Calculated properties

Q: What does B3LYP-D4/C-PCM give for the first reaction intermediate in the H₃O⁺-assisted hydrolytic scission of the Si–N linkage of SiF₃–NHSi(CH₃)₃ (modelling SiCN) in water (3 further explicit waters, etchant at 1 mol/L, associative path; at this point: adduct)?
A: The Si(central)–N(leaving) bond length is 1.717 angstrom, the Si-O bond length (entering group) is 1.972 angstrom and the angle between the newly formed bond and the leaving-group bond is 87 deg.